DFT results

crystal & case & method & remark & E_ads of the molecule (negative = bound) [eV] \\
\hline
amorphous SiO2 surface bearing 4.1 OH groups per nm² & tricarbonyl(trimethylenemethane)ruthenium adsorbed on a full inhibitor layer of HCOOH (bound by HCOOH + OH* → CHO2* + H2O; 4.1 per nm²), less one molecule per cell,, 1.45 nm² cell & r²SCAN+rVV10 & not checked against measurements; one patch of a glass that a learned potential made; the slab has a lower form & -0.60 \\